{"formula": "LaRuNiAs2", "sg": "P4/nmm", "case": "(100) surface, 8.5 Å film", "xc": "BEEF-vdW", "remark": "doubtful: it includes the strain energy of another functional's geometry", "γ_surf [J/m²]": 1.22}
{"formula": "Ag2BaBSe4", "sg": "I-42m, No. 121", "case": "(100)-oriented surface, 13.6 Å slab", "xc": "LDA", "remark": "doubtful: it includes the strain energy of another functional's geometry", "γ_surf [J/m²]": 0.56}
{"formula": "AlGa4In", "sg": "C2/m, No. 12", "case": "(100)-oriented surface, 10.2 Å slab", "xc": "r2SCAN", "remark": "doubtful: it includes the strain energy of another functional's geometry", "γ_surf [J/m²]": 0.59}
{"formula": "Ti5Sb3", "sg": "I4/mcm", "case": "(101) surface, 4.8 Å film", "xc": "HSE06", "remark": "doubtful: it includes the strain energy of another functional's geometry", "γ_surf [J/m²]": 0.99}
{"formula": "tetragonal yttrium dicarbide", "case": "(001)-oriented surface, 12.3 Å slab", "xc": "MACE-MPA-0 (machine-learned potential)", "γ_surf [J/m²]": 1.48}
{"formula": "W2NbTa", "sg": "P4/mmm, No. 123", "case": "(110)-oriented surface, 9.1 Å slab", "xc": "r2SCAN+SOC", "γ_surf [J/m²]": 2.96}
{"formula": "NiTaSi", "sg": "R-3m, No. 166", "case": "(11-20)-oriented surface, 7.7 Å slab", "xc": "r2SCAN+rVV10", "γ_surf [J/m²]": 2.47}
{"formula": "TiAl2", "sg": "Pmmn", "case": "(010) surface, 9.4 Å film", "xc": "r2SCAN", "γ_surf [J/m²]": 1.65}
{"formula": "HgSe", "sg": "Pmmn", "case": "(001) surface, 6.4 Å film", "xc": "PET-OMAD-S (machine-learned potential)", "γ_surf [J/m²]": 0.29}
{"formula": "ZnMg5O6", "sg": "P-4m2, No. 115", "case": "(110)-oriented surface, 4.0 Å slab", "xc": "PBEsol", "γ_surf [J/m²]": 1.13}
{"formula": "Zr3PtNi2Zn3", "sg": "P-62m", "case": "(10-10) surface, 6.0 Å film", "xc": "r2SCAN", "γ_surf [J/m²]": 2.21}
{"formula": "InZnCsP2", "sg": "C2/m, No. 12", "case": "(010)-oriented surface, 8.3 Å slab", "xc": "BEEF-vdW", "remark": "doubtful: it includes the strain energy of another functional's geometry", "γ_surf [J/m²]": 0.44}
{"formula": "AlHfC2", "sg": "P4/mmm, No. 123", "case": "(110)-oriented surface, 9.0 Å slab", "xc": "PBEsol", "γ_surf [J/m²]": 1.43}
{"formula": "CuYbAs2", "sg": "P4/nmm, No. 129", "case": "(100)-oriented surface, 7.8 Å slab", "xc": "HSEsol", "remark": "doubtful: it includes the strain energy of another functional's geometry", "γ_surf [J/m²]": 0.92}
{"formula": "TiW", "sg": "Cmme", "case": "(110) surface, 6.4 Å film", "xc": "PET-OMAD-S (machine-learned potential)", "γ_surf [J/m²]": 2.79}
{"formula": "Cs2Cd2OSe2", "sg": "C2/m", "case": "(010) surface, 10.8 Å film", "xc": "HISS+SOC", "remark": "doubtful: it includes the strain energy of another functional's geometry", "γ_surf [J/m²]": 0.37}
{"formula": "CsO4Br", "sg": "I41/amd, No. 141", "case": "(001)-oriented surface, 7.4 Å slab", "xc": "HSE12s", "remark": "doubtful: it includes the strain energy of another functional's geometry", "γ_surf [J/m²]": 0.08}
{"formula": "W2VGeSi5", "sg": "I4mm, No. 107", "case": "(110)-oriented surface, 9.0 Å slab", "xc": "r2SCAN+SOC", "remark": "doubtful: it includes the strain energy of another functional's geometry", "γ_surf [J/m²]": 2.23}
{"formula": "Ir2ZrSi", "sg": "Cmcm, No. 63", "case": "(001)-oriented surface, 3.4 Å slab", "xc": "PET-MAD-S 1.6 (machine-learned potential)", "γ_surf [J/m²]": 3.05}
{"formula": "RhNaS2", "sg": "P-3m1, No. 164", "case": "(11-20)-oriented surface, 3.6 Å slab", "xc": "MACE-MPA-0 (machine-learned potential)", "γ_surf [J/m²]": 0.62}
{"formula": "Li2HCl", "sg": "R-3m, No. 166", "case": "(11-20)-oriented surface, 5.0 Å slab", "xc": "PET-OMat-S+D3(BJ) (machine-learned potential)", "γ_surf [J/m²]": 0.57}
{"formula": "half-Heusler RhThSb", "case": "(110)-oriented surface, 7.0 Å slab", "xc": "r2SCAN", "γ_surf [J/m²]": 1.18}
{"formula": "FeSc2Si2", "sg": "C2/m, No. 12", "case": "(010)-oriented surface, 7.9 Å slab", "xc": "PBEsol", "γ_surf [J/m²]": 2.26}
{"formula": "AgHfGe2", "sg": "P4/nmm, No. 129", "case": "(101)-oriented surface, 10.7 Å slab", "xc": "HISS", "remark": "doubtful: it includes the strain energy of another functional's geometry", "γ_surf [J/m²]": 1.58}